First-principles data

orthorhombic Pb2PtRb (Cmcm) by r²SCAN => L* value 72, a* (CIELAB colour) 0.00, CIE b* 2, CIE 1976 a,b chroma 2
tetragonal Rh2NiMn (P4/mmm) by r²SCAN => max. atomic-sphere spin moment m_s 3.66 μ_B
Cs2ZnSiSe4 (Fddd) by r²SCAN => r2SCAN band gap without spin-orbit coupling 2.92 eV
Co3FeN4 (I-42m) by r²SCAN => average Bader volume per Co atom 9.1 Å^3, average Bader volume per Fe atom 8.4 Å^3, average Bader volume per N atom 10.1 Å^3